With PBEsol, we obtain for Lu on the Y site (next to 3 Ge and 3 Te) in Y8PtGe3Te4 in R-3m (1 in 16) a substitution energy of 0.33 eV.
Calculations on In2Al6P5As3 in P3m1 with RS-DDH yield a calculated max. energy gap near EF of 1.509 eV and a calculated electronic gap between occupied and empty levels of 1.509 eV.
Calculations on neutral antisite In on the Co sublattice in LaCoIn5 in P4/mmm (28-atom cell) with r2SCAN yield an average displacement of first-nearest-neighbor atoms away from the defect site of 0.197 Å and a maximum host-atom displacement of 0.202 Å.
Calculations on the (110) surface plane of CaCuO2 in Cmmm (8.1 Å film) with HSE06 (remark: doubtful: it includes the strain energy of another functional's geometry) yield a surface energy σ of 1.28 J/m^2.
Calculations on the neutral N vacancy (next to 2 S) in VS2N3Cl2 in P-1 (32-atom cell) with rVV10 yield a net spin magnetic moment per cell of 1 μ_B and a largest local spin magnetic moment μ_spin of 0.508 μ_B.
Calculations on Rb on the Ba site in NaCl-type BaPo (1 in 16) with PBEsol yield a substitution energy of 2.49 eV.
Calculations on PtSeTe in C2/m with PBEsol yield a lattice parameter a of 12.18 Å, a lattice constant b of 3.897 Å and a cell length c of 6.741 Å.
Calculations on Ga on the B site in Ta2CrB2 in P4/mbm (1 in 12) with PBEsol yield a substitution energy of 2.88 eV.
With r2SCAN+D3(BJ), we obtain for the (10-11) surface plane of alpha-B in R-3m (12.0 Å film) an electron work function of 4.71 eV. Experimentally, B (phase not stated) has a work function of 4.6 eV (approximate, photoelectric threshold).
Calculations on the (111) surface plane of Ba2OsH6 in Fm-3m (4.6 Å film) with PBEsol yield an ionization energy of 2.67 eV.
With PBEsol, we obtain for the (100) surface plane of YRh2Ga2 in P4/nmm (4.2 Å film) an electron work function of 3.79 eV.
With r2SCAN, we obtain for the (10-10) surface plane of Mg4Rh2Ag3 in P-3m1 (7.7 Å film) a density of states within about 0.2 eV of the Fermi energy of 0.413 states/eV per atom.